crystal; space group; functional; remark; energy relative to the composition-weighted average of YbOCl and LuOCl in their R-3m forms [meV/atom]
Cl2LuO2Yb; P2/m, #10; MACE-MPA-0 (machine-learned potential); doubtful: it includes the strain energy of another functional's geometry; -19.39